First-principles data

Compound  Symmetry  System  Theory  Remark  Result
Ni₃In₂S₂ (011̄2) surface  R3̄m, #166  S termination above 2 Ni  DFT (r2SCAN)  -  E_vac − EF 5.31 eV
BaYCuTe₃  Cmcm, #63  N substitutional on Te, site 4c at 0 0.93 0.25, in the growth that favours it most  r2SCAN+rVV10 with HSE06 band edges  -  formation energy (charge 0, Fermi level at VBM) 2.71 eV; formation energy (charge -1, Fermi level at VBM) 2.73 eV
Ba₅SrO₆  C2/m, #12  Ni substitutional on Sr, in the growth that favours it most  r2SCAN with HSE06 band edges  -  formation energy with the Fermi level at midgap 1.60 eV
monoclinic gallium oxide  -  S substitutional on O paired with a H interstitial defect  hybrid DFT (HSE06)  at or just beyond a band edge in HSE06  (+/-) level relative to the valence band maximum 4.54 eV; (+/-) level's depth below the conduction band minimum -0.36 eV
MgCd₂Se₃ (132) surface  Imm2, #44  MgCd₂Se₃ termination above MgCd₂Se₃, from the bulk band edges  hybrid DFT (HSE06)  -  valence band maximum below the vacuum level 6.48 eV
AgCuHgSiS4  I-4  (112) surface, ending in half a plane of S over 2 S, from the bulk band edges  DFT (r2SCAN)  -  electron affinity (EA) 4.97 eV
wurtzite magnesium telluride  -  Sb substitutional on Te  r2SCAN+rVV10 with HSE06 band edges  -  ZPL energy for electron capture by the 0 charge state 2.20 eV; Franck-Condon shift dFC for capture of an electron by a center of charge 0 0.40 eV; mean phonon energy Eph for capture of an electron by the 0 charge state 27 meV; Huang–Rhys factor S (lower bound, electron capture, q = 0) 14.5; classical ΔEb for nonradiative electron capture at charge 0 2.05 eV; emission maximum assuming radiative electron capture by a center of charge 0 1.81 eV
antifluorite Na2S  Fm-3m  interstitial H  r2SCAN with HSE06 band edges  -  zero-phonon line for hole capture in charge state 0 2.02 eV; lattice relaxation energy for hole capture by the 0 charge state 1.68 eV; average phonon energy for hole capture in charge state 0 115 meV; lower bound on the HR factor for hole capture at charge 0 14.6; classical energy barrier for hole capture by multiphonon emission at charge 0 0.02 eV